Computed values

Q: What does Boltzmann transport at a constant relaxation time (r2SCAN's bands fitted to HSE06's, with spin-orbit coupling) give for TiSe3 [P21/m, #11]?
A: The complexity factor N_v*K* for p-type doping of 10²¹ carriers/cm³ at 600 K is 1.6.